DFT results

| Crystal | Symmetry | Theory | Remark | Energy of mixing ΔE_mix (reference states: Fe5Sb4 and Co5Sb4, both in space group I4/m) [meV atom⁻¹] |
|---|---|---|---|---|
| Co3Fe2Sb4 | Cm, #8 | PBEsol | doubtful: the cell and its end members may not have kept one structure | -33.33 |